WC predicts that trigonal Cu6GaSn [No. 164] (2:2 superlattice) has an average volume per atom of 13.0 Å³ per atom.
PBE+D3(BJ) predicts that a 2D sheet of ZrS2 (zirconium disulfide) (bilayer, parallel stacking, S above subsurface S) has a theoretical VBM–CBM gap of 1.00 eV.